First-principles data

compound; space group; theory; result
V5Cr4Mn; P4/mmm; r²SCAN; avg. Im ε_inter for λ from 800 to 2500 nm 18
Ga3La2; Cmcm, #63; r²SCAN; "reflectance at a wavelength of 450 nm 48 %; reflectance at a wavelength of 550 nm 51 %; reflectance at a wavelength of 633 nm 49 %; reflectance at a wavelength of 650 nm 49 %"